First-principles data

We ran DFT-r2SCAN on Sr2Ag4GaAl3 [P-4m2] and found that its magnitude of CQ(Ga) is 12.6 MHz and its highest nuclear quadrupole resonance frequency of gallium is 6.31 MHz.
When orthorhombic Sn₃AuY₂ [Fmmm] is calculated with DFT-r2SCAN, the mean Bader atomic volume of yttrium is 18.0 Å3, the mean Bader atomic volume of gold is 28.8 Å3 and the mean Bader atomic volume of tin is 29.7 Å3.